Calculated properties

Formula & System & Functional & Remark & log10(k/s⁻¹) at 100 °C & log10(k/s⁻¹) at 200 °C & log10(k/s⁻¹) at 300 °C & log10(k/s⁻¹) at 400 °C \\
\hline
hydroxyl-terminated β-Ga₂O₃(010), 5.8 terminal OH and 5.8 bridging OH per nm² & reaction O-GaMe2* → O-Ga(CH2)* + CH4 (hydrogen transfer between ligands; following O-H* + GaMe3 → O-GaMe2* + CH4; the grafted Ga is bonded to one O and one OH of the surface), 1.37 nm² cell & transition-state theory on r2SCAN+rVV10 & not checked against measurements; a lower path may exist; other bonds change too & -22.1 & -14.6 & -9.8 & -6.3 \\